First-principles data

| compound | space group | theory | remark | energy of mixing from Sb and As in the R-3m structure [meV/atom] |
|---|---|---|---|---|
| SbAs | R3m, #160 | PW91 | doubtful: the cell and its end members may not have kept one structure | -11.05 |